Calculations on CdSn2As2 (space group #166) with PBE+D3 yield a N(E) within ~0.2 eV of EF of 0.273 states/eV per atom.

With AM05, we obtain for RuCrCN (space group P63mc) (at 7.5 GPa) a N(E) within ~0.2 eV of EF of 0.637 states/eV per atom.

Calculations on CoFe (space group #65) (+2.25% uniaxial strain along [001], other dimensions held) with LDA yield a N(E) within ~0.2 eV of EF of 0.967 states/eV per atom, an average electron speed at the Fermi level of 3.383 10⁵ m/s, a spin polarization around the Fermi energy of -64.85 %, a largest on-site spin moment of 2.570 μB, an E_strain of 6.676 meV atom⁻¹ and an axial stress under uniaxial loading (tensile positive) of 8.758 GPa. Experimentally, unstrained Fe0.5Co0.5 (B2, Pm-3m) has an ordered moment of 3 μB (for Fe, ordered alloy, approximate value, polarised neutron diffraction).

Calculations on Ti3Nb2N5 (space group #166) with r2SCAN yield a N(E) within ~0.2 eV of EF of 0.394 states/eV per atom.

With r2SCAN, we obtain for CuGaO2 (space group #36) (+1.6% uniaxial strain along [001]) (remark: doubtful) a N(E) within ~0.2 eV of EF of 0.124 states/eV per atom.

With PBEsol, we obtain for Ni2BiSb (space group #187) a N(E) within ~0.2 eV of EF of 0.579 states/eV per atom and an average electron speed at the Fermi level of 6.070 10⁵ m/s.

With AM05, we obtain for GaAlNAs (space group #156) (+0.75% uniaxial strain along [0001]) a N(E) within ~0.2 eV of EF of 0.106 states/eV per atom.

Calculations on IrPtSi2 (space group #11) (-1% biaxial strain in the (010) plane) with r2SCAN yield a N(E) within ~0.2 eV of EF of 0.129 states/eV per atom.